Computed values

formula & space group & system & functional & density of states within about 0.4 eV of the Fermi level [states/eV per atom] \\
\hline
CoMgK2H6 & P-3, trigonal & V_H×, 30-atom supercell & optPBE-vdW & 0.234 \\
CuPdRhTi & Pmmm, orthorhombic & Zr_Ti, site fraction 1/8 & r2SCAN meta-GGA & 0.372 \\